DFT results

Calculations on gaseous Ti(C5Me5)F3 with PBE0-D3(BJ) yield a min. d(Ti-C) (central atom–ligand) of 2.336 Å, a max. Ti-C bond length (central atom to ligand) of 2.352 Å, a Ti-L bond length (L bound through F) of 1.784 Å, a partial charge on the central Ti from IAO population analysis of 1.62 e and a q_Bader(Ti), central atom of 2.25 e. With r2SCAN+rVV10, we obtain for GaMe3 adsorbed on a free monolayer of h-BN (coverage 0.74 per nm², intact) a net atoms-in-molecules (Bader) charge on the adsorbate of -0.02 e and a vacuum level shift ΔE_vac due to adsorption of 0.13 eV. With ωB97M-V//r2SCAN+rVV10, we obtain for SiCl4 adsorbed on bare Si(100), with buckled dimers (p(2×2)) (coverage 0.85 per nm², intact) (remark: the same calculation in r2SCAN+rVV10 missed its lab check; at best metastable, as a reacted form is lower in r2SCAN+rVV10) an energy of adsorption, negative when adsorption is favorable of -0.55 eV. With LDA, we obtain for an α-PbO₂-type TiO₂ supercell of 8 formula units with 2 Ti replaced by Ga and another 2 by Sb (minimum-energy configuration among those examined, at zero applied stress) (remark: the same calculation in r2SCAN+rVV10 missed its lab check; these methods wrongly put other TiO2 phases below rutile; the α-PbO2-type cell's phonons weren't tested) an E_rel (rutile reference) of 25.7 meV per formula unit. With PBEsol, we obtain for layered hexagonal (held flat) AlN with Ca on 8.33% of the cation sites and Si on 8.33% of the cation sites (clamped to the wurtzite phase's (0001) plane at -3% biaxial strain, one quasi-random Al40Ca4Si4N48 cell) (remark: the same calculation in HSE06 missed its lab check) a calculated VBM–CBM gap (counting any defect levels) of 1.97 eV. Calculations on an O atom (bonded to 2 Ga and 1 Zn at 1.87 to 1.96 Å) in amorphous oxide with a metal composition of In:Ga:Zn = 1:3:2 (quenched sample no. 2, free of defects) with r²SCAN (remark: such values missed their lab check; a learned potential made the glass) yield a C_Q(¹⁷O) of 5.40 MHz and an asymmetry parameter of the nuclear quadrupole interaction of 0.66. Calculations on the reaction N-H* + MoCl5 → N-MoCl4* + HCl at a full inhibitor layer of (dimethylamino)trimethylsilane (bound by SiMe3(NMe2) + H* → SiC3H9* + C2H7N; 2.5 per nm²), less one molecule per cell, on amorphous Si₂N₂O with surface coverages of 1.7 nm⁻² for NH₂, 3.4 nm⁻² for OH and 3.4 nm⁻² for NH (slab cell with a surface area of 1.18 nm²) with r2SCAN+rVV10 (remark: one patch of a glass that a learned potential made; the slab has a lower form) yield a q_B(reacting N, TS) from Bader charge analysis of -1.53 e, a q_B(reacting H, TS) from Bader charge analysis of 0.44 e, a q_B(reacting Mo, TS) from Bader charge analysis of 2.06 e and a q_B(reacting Cl, TS) from Bader charge analysis of -0.60 e. Calculations on P on the Ga site (P_Ga) in GaSb with r2SCAN+rVV10 with HSE06 band edges (remark: an unsure finite-size correction; a charge may not be stable; spin-orbit coupling matters here, and is left out) yield a (2+/+) defect level above the top of the valence band of 0.16 eV and a (2+/+) defect level below the bottom of the conduction band of 0.72 eV. Calculations on MoO₂Cl₂ on the 2×1 Ge(100) surface, each dimer half OH- and half H-terminated, with the OH ends all on one side of the row (adsorbed as the whole molecule, 0.78 per square nanometre) with rev-vdW-DF2//r2SCAN+rVV10 (remark: not checked against measurements) yield an energy of adsorption, negative when adsorption is favorable of -1.04 eV. With scalar-relativistic Hartree-Fock, we obtain for an isolated system of one neutral silver atom and one neutral antimony atom (lowest-energy state found, zero impact parameter, as a function of c.m. collision energy) (remark: not checked against measurements) a turning-point distance for a collision energy of 1000 eV of 0.722 Å and a turning-point distance for a collision energy of 3000 eV of 0.522 Å. Calculations on the product-side complex on the gas-phase ligand-exchange pathway from MoOF₄ + Al(CH₃)₂Cl to MoOClF₃ + Al(CH₃)₂F (multiplicity: singlet) with r2SCAN-D4//ωB97X-D3(BJ) (ωB97X-V for some structures) (remark: not checked against measurements) yield a ΔH(298 K) relative to separated reactants of -115.3 kJ/mol. With rev-vdW-DF2//r2SCAN+rVV10, we obtain for SiCl₄/a-InGaZnO₄ with 6.9 surface OH groups per nm² (coverage 0.86 per nm², reacted: split into SiCl3 (on O) and Cl (on Ga), 1 Si-Cl bond opened) (remark: not checked against measurements; one small patch, and a learned potential made the glass; the surface is metastable, as it has a lower form; other products may be lower) an E_ads for reactive adsorption from the gas phase (negative if exothermic) of -2.00 eV. With PBEsol, we obtain for polar orthorhombic (Pca21) Hf0.5Zr0.5O2 with Co on 3.12% of the cation sites and compensating vacancies on 1.56% of the O sites (stress-free, one quasi-random Zr16Hf15CoO63 cell) (remark: not checked against measurements) an a-axis lattice constant of 5.235 Å, a cell length b of 5.031 Å and a cell parameter c of 5.066 Å. With HSE06, we obtain for wz-Al₀.₆₇Sc₀.₃₃N:Mg,Hf with 8.33% Mg and 8.33% Hf as percentages of all cation sites (fully relaxed, single Al₂₄Sc₁₆Hf₄Mg₄N₄₈ SQS) (remark: the same calculation in r2SCAN+rVV10 missed its lab check) an electromechanical coupling factor kt² of 37.5 %. With r²SCAN, we obtain for ScAl(110) (CsCl structure type) with a single C atom adsorbed per surface supercell (cell cross-section parallel to the surface: 128 Å²) (remark: not checked against measurements; the bare face reconstructs in this cell; includes a change of the whole surface's reconstruction) a fraction of reflected electrons with conserved in-plane wavevector of 0.78 and an electron interband reflection coefficient of 0.11. Calculations on subsurface O interstitial at the Al-terminated Al₃Ta(110) surface (O: 1.4 at./nm², strongest-binding site ≤ 2.15 Å deep) with rev-vdW-DF2 yield a largest shift in a host atom's position of 0.18 Å and a host-lattice strain energy of 0.57 eV. With r2SCAN with HSE06 band edges, we obtain for Cu on Al's site in zinc-blende AlAs in F-43m (remark: a further charge may be stable; this method missed its lab check) a maximum stable charge state of 0.00 e and a lowest stable defect charge state of -2 e. Calculations on Na on the Si site (Na_Si) in Ti₅Si₃ in P6₃/mcm (rich limits from the elemental reference phases or the onset of spontaneous vacancy formation, neglecting secondary compound phases) with r²SCAN (remark: not checked against measurements) yield a solution energy of Na under Ti-rich conditions, relative to bulk Na of 3.56 eV and a solution energy of Na under Si-rich conditions, relative to bulk Na of 5.73 eV. Calculations on a V_O+2H complex in a-InGaZnO (In:Ga:Zn = 2:1:3) (mean value over the sites) with DD-PBE0 (remark: a learned potential made the glass; not checked against measurements) yield a (2+/0) defect level below the bottom of the conduction band of -0.39 eV and an E_c − E(+2/0), both charge states taken after any downhill hop of -0.37 eV. With harmonic transition-state theory on RPBE//rev-vdW-DF2, we obtain for the reaction HI* → H* + I* on Al-terminated θ-CuAl2(001) precovered with 10.9 F per nm² (1.46 nm² cell) (remark: the layer has a lower arrangement that the search missed; the surface itself rearranges; counts from the reactant's rearranged layer; the top may be too high, as its layer is in a higher form than the reactant's; the search may have missed a lower arrangement of the layer; may include a further rebuilding of the surface; any barrier to entering the layer is left out; only an estimate, as no saddle converged) a log10 of the probability of reaction per impinging gas molecule at 300 °C, provided the layer does not block it of -7.4. Calculations on a short-circuited W(110)/Hf₀.₅Zr₀.₅O₂(001)/W(110) capacitor with a polar Pca2_1 film (8 cation planes thick, ordered alloy, bcc W strained to fit the film, abrupt single-domain model, polarization counted from cubic fluorite, with 1/2 O added and 1/2 H added for each outermost cation at its top interface, polarized toward the top interface, planes counted from the interface that the polarization points away from) with r2SCAN+rVV10 (remark: not checked against measurements) yield an average cation charge from Bader analysis in cation layer 1 of 2.44 e, an average cation charge from Bader analysis in cation layer 2 of 2.67 e, an average cation charge from Bader analysis in cation layer 3 of 2.67 e, an average cation charge from Bader analysis in cation layer 4 of 2.67 e, an average cation charge from Bader analysis in cation layer 5 of 2.67 e and an average cation charge from Bader analysis in cation layer 6 of 2.67 e. With ωB97M-V//ωB97X-D3(BJ), we obtain for neutral loss of PH₃ on electron ionization of gaseous BH(PH₃) (products: BH⁺ + PH₃ + 2 e⁻) (remark: not checked against measurements) a thermochemical threshold at 0 K of 10.47 eV. Calculations on the reaction CH3CH2CH* → CH3CH2C* + H* on Al-terminated RuAl(100) with rev-vdW-DF2 (remark: not checked against measurements) yield a ΔE_rxn (species adsorbed separately) of 0.72 eV. With transition-state theory on HSE06-D3(BJ)//r2SCAN+rVV10, we obtain for the reaction O-H* + MoCl5 → O-MoCl4* + HCl at a full inhibitor layer of bis(dimethylamino)dimethylsilane (bound by SiMe2(NMe2)2 + H* → SiC4H12N* + C2H7N; 2.0 per nm²), less one molecule per cell, on amorphous TiO2 with 4.1 OH per nm² (1.46 nm² cell, gas at 10 Pa) (remark: not checked against measurements; one patch of a glass that a learned potential made; with estimated vibrations) a log10 of the net rate per site in s⁻¹ at 250 °C, ignoring competing reactions of 3.1, a log10 of the net rate per site in s⁻¹ at 400 °C, ignoring competing reactions of 3.7 and a log10 of the net rate per site in s⁻¹ at 550 °C, ignoring competing reactions of 3.1.